DFT results

MoReS$_2$Te$_2$ in Imm2, no. 44, $\mathrm{V_{S}}^{0}$ (next to 2 Mo and 1 Re), 24-atom cell, chemical potentials of the pure elements
functional: PET-OMat-S (machine-learned potential)
energy of formation: 3.81 eV

Cs$_3$As$_5$O$_9$ in P31m, no. 157, $\mathrm{V_{O}}^{0}$ (2-fold site), 34-atom cell, chemical potentials of the pure elements
functional: PBE
energy of formation: 3.40 eV

Ta2O5 in Cmmm, neutral O vacancy (site 1 of 3), under -1% of biaxial strain in the (001) plane, 28-atom cell, Ta-rich
functional: PBEsol
energy of formation: 1.75 eV

Sr2CrO4Cl in Pbcm, neutral C interstitial, 32-atom cell, from the pure elements
functional: PBEsol
energy of formation: 4.15 eV

Al$_4$HfZrC$_5$ in R3m, no. 160, $\mathrm{C_{i}}^{0}$, 33-atom cell, chemical potentials of the pure elements
functional: PBEsol
energy of formation: 2.75 eV

Si$_2$CGe in P3m1, no. 156, $\mathrm{Si_{C}}^{0}$, 36-atom supercell, +2% in-plane biaxial strain, (0001)-oriented in the ordered crystal's frame, pure-element reservoirs
functional: PBEsol
energy of formation: -1.40 eV

In$_3$Ga$_2$AlAs$_6$ in Cm, no. 8, $\mathrm{O_{i}}^{0}$, 36-atom cell, chemical potentials of the pure elements
functional: r2SCAN+rVV10
remark: doubtful: it includes the strain energy of another functional's geometry
energy of formation: -1.99 eV

TiNbN$_2$ in I4$_1$/amd, no. 141, $\mathrm{V_{N}}^{0}$, 32-atom cell, chemical potentials of the pure elements
functional: PBEsol
energy of formation: 2.25 eV